Computed values

Calculations on Pb substituting for B in BN [F-43m] (1 in 27) with optPBE-vdW yield a calculated largest gap near EF of 3.412 eV and a calculated E_LUMO − E_HOMO of 0.000 eV. In the lab, undoped BN (cubic, F-43m) shows a band gap of 6.5 eV.